Computed values

When Ba2SrO3 (P-3m1, trigonal) is calculated with DFT (r2SCAN), the electron effective mass m* is 0.53 m_0.
We ran DFT (r2SCAN) on Ca5Ga (P4/mmm, tetragonal) and found that its average Bader volume of Ca is 34.0 Å³ and its average Bader volume of Ga is 48.1 Å³.
We ran DFT (r2SCAN) on Gd2GeMoO8 (I-4, tetragonal) and found that its Ge–O nearest-neighbor distance is 1.78 Å, its Mo–O nearest-neighbor distance is 1.78 Å and its Gd–O nearest-neighbor distance is 2.37 Å.
We ran DFT (r2SCAN) on V2Pd5Pt4 (P2/m, monoclinic) and found that its V–Pd nearest-neighbor distance is 2.53 Å, its V–Pt nearest-neighbor distance is 2.58 Å and its Pd–Pd nearest-neighbor distance is 2.71 Å.
When Sr2MnS3 (Pnma, orthorhombic) is calculated with DFT (r2SCAN), the n(Mn 3d) per atom summed over filled states is 5.4, the DOS-weighted average of E − E_VBM over occupied Mn 3d states is -2.35 eV, the n(S 3p) per atom summed over filled states is 5.3 and the DOS-weighted average of E − E_VBM over occupied S 3p states is -2.21 eV.
When CsSrPSe4 (P21/m, monoclinic) is calculated with r2SCAN+rVV10, the n-type DOS effective mass is 0.67 m_0, the effective conduction band density of states (300 K) is 1.4e+19 cm⁻³, the energy offset of the second conduction band from the first is 0.43 eV, the m_h is 1.2 m_0, the valence-band density-of-states effective mass is 3.6 m_0 and the valence-band effective DOS at room temperature is 1.7e+20 cm⁻³.
When C26H19N3O6 (C2, monoclinic) is calculated with r2SCAN+rVV10 shifted to the HSE06 gap, the direct absorption onset at α = 1 μm⁻¹ is 3.83 eV, the computed absorption edge offset above E_g is 0.69 eV, the direct absorption onset at α = 10 μm⁻¹ is 4.36 eV, the direct-transition absorption coefficient α(589 nm) is 0.00 per μm and the ideal solar cell efficiency η (thickness L = 0.5 μm, direct absorption) is 0.4 %.
We ran r2SCAN+rVV10 on Tl3Ca2TaS6 (C2/m, monoclinic) and found that its effective mass of holes at 11° to the ab-plane normal is 0.16 m_0, its hole band mass in a direction inclined at 11° to [100] is 0.48 m_0 and its hole effective mass along the b axis is 0.56 m_0.
When La2MgGa (P4/mmm, tetragonal) is calculated with DFT (r2SCAN), the formation energy from the elements is -0.37 eV atom⁻¹.
We ran DFT (r2SCAN) on Al9Si2O16(BO3) (Cm, monoclinic) and found that its electron effective mass m* is 0.46 m_0.
We ran r2SCAN+rVV10 on AuS2Br (C2221) and found that its S–S nearest-neighbor distance is 1.94 Å, its Au–S nearest-neighbor distance is 2.35 Å and its Au–Br nearest-neighbor distance is 2.60 Å.
When NaBaGaSe3 (Pnma, orthorhombic) is calculated with r2SCAN+rVV10, the electron effective mass along [010] is 0.47 m_0, the electron mass parallel to the c-axis is 0.65 m_0 and the electron effective mass along [100] is 0.84 m_0.